First-principles data

With PBEsol, we obtain for an In-on-Ir substitution (In_Ir) in A15 Mo₃Ir (1 in 8) a substitution energy of 1.16 eV.

Calculations on monoclinic Bi₂Sb₂S₃Te₃ in Pm, monoclinic with r²SCAN+D3(BJ) yield an electron band mass of 0.19 m0.